Calculated properties

crystal  space group  system  theory  remark  result
Ti₃GeO₈  Amm2  -  r²SCANh  -  calculated min. direct gap 2.96 eV; density 4.74 g/cc; ΔE vs. competing phases 33 meV atom⁻¹
RbCrV₂O₇  P2/c  -  r²SCAN+U  the magnetic order is undecided  magnetization M 0.27 μB per atom
Sr₂Y₃Te₆  C2/m  -  r²SCAN+rVV10, for the best-conducting or the mean polarisation  -  photon energy for an interband contribution of 1 to the imaginary permittivity (light polarized along the best-conducting direction or polarization-averaged) 2.46 eV; lowest plasmon energy for the most conductive or the average polarisation 1.00 eV
Sr₂CuTeO₆  I4/m  -  r²SCAN+U  -  phonon mean free path at 50% cumulative lattice thermal conductivity at 300 K (BTE, r2SCAN+U) 11.8 nm; 4-phonon to total scattering rate ratio τ_4ph⁻¹/τ_tot⁻¹ for heat-carrying modes (phonon BTE, r2SCAN+U, 300 K) 13.0 %
alpha-As₂Te₃(201) slab  C2/m  -  r²SCAN+rVV10  -  surface energy 0.22 J m⁻²
FeTiO3  P-1  -  r²SCAN+U with independent particles and r²SCAN+U's gap  -  spread in the absorption edge across light polarizations 0.02 eV; independent-particle electronic dielectric constant 5.73; α at λ = 589 nm 4.26 per μm; maximum theoretical power conversion efficiency (PCE) of a solar absorber layer 30 nm thick 6.2 %
Na6Tl3In  P21/m  -  DFT-r2SCAN  -  compression modulus 17 GPa
monoclinic YO(OH)  -  -  DFT-HSE06  -  calculated bandgap energy 5.78 eV
VOF2  Cc  temperature: 300  Boltzmann equation in PET-OMat, on a structure that the potential relaxed and DFT didn't  without scattering by spins  κ_lat along the b axis at 300 K from the phonon Boltzmann equation with a machine-learned potential 7.51 W/mK; c-axis κ_lat at 300 K from Boltzmann transport with a machine-learned force field 8.43 W/mK
Sc2N  I41/amd  -  DFT-r2SCAN  -  volume 16.0 Å³ per atom
K2CN2  C2/m  -  MPB, on r²SCAN+rVV10 with the gap of HSE06  -  short-wavelength limit of anomalous group-velocity dispersion in a waveguide 761 nm
LiAu₃  Pm-3m  -  DFT-r2SCAN  -  compression modulus 114 GPa